| Formula | Space group | Case | Functional | WF [eV] |
|---|---|---|---|---|
| Mo2Ta5 (0001) surface | R-3m | film 13.0 angstroms in thickness | r2SCAN+SOC | 3.65 |